First-principles data

crystal, symmetry, case, functional, result, expt.
CoPd₆Ta, P-6m2, -, PET-OMat-S (machine-learned potential), lowest zone-center optical phonon frequency (negative if imaginary) 49.43 cm^-1, -
Co₈MoTi₂W, P3m1, -, SevenNet-l3i5 (machine-learned potential), lowest zone-center optical phonon frequency (negative if imaginary) 13.33 cm^-1, -
ScSe4, P4/mcc, -, MACE-MPA-0 (machine-learned potential), lowest zone-center optical phonon frequency (negative if imaginary) 54.56 cm^-1, -
Ag2HgSiS2Te2, Aem2, -, PET-OMat-S (machine-learned potential), lowest zone-center optical phonon frequency (negative if imaginary) 12.49 cm^-1, -
CoMo₁₅, Pm-3m, -, EAM (force field), lowest zone-center optical phonon frequency (negative if imaginary) 145.4 cm^-1, -
VRuFeIn, F-43m, -, DFT (PBEsol), lowest zone-center optical phonon frequency (negative if imaginary) 151.0 cm^-1, -
Al₂TiW₂, P4/mbm, -, hybrid DFT (HSE06), lowest zone-center optical phonon frequency (negative if imaginary) 76.59 cm^-1, -
Fe₁₇La₂, R-3m, -, MACE-MPA-0 (machine-learned potential), lowest zone-center optical phonon frequency (negative if imaginary) 72.48 cm^-1, -
BaAl4, I4/mmm, +0.75% biaxial strain in the (001) plane, DFT (r2SCAN), lowest zone-center optical phonon frequency (negative if imaginary) 68.46 cm^-1, -
CaFLiSe, P4/nmm, -, DFT (PBEsol), "lowest zone-center optical phonon frequency (negative if imaginary) 91.94 cm^-1; orientationally averaged electronic relative permittivity ε_r,∞ 4.464; polarization-averaged long-wavelength refractive index 2.113; birefringence (n_e − n_o) -0.163", -
ferruccite (BF₄Na), Cmcm, +1.2% uniaxial deformation along [001], DFT (PBEsol), "lowest zone-center optical phonon frequency (negative if imaginary) 47.41 cm^-1; orientationally averaged electronic relative permittivity ε_r,∞ 1.779; polarization-averaged long-wavelength refractive index 1.334", "unstrained BF4Na (Cmcm): refractive index 1.301 (at 589 nm, least principal value)"
O₄ScTa, Cmmm, -, SevenNet-0 (machine-learned potential), lowest zone-center optical phonon frequency (negative if imaginary) 44.17 cm^-1, -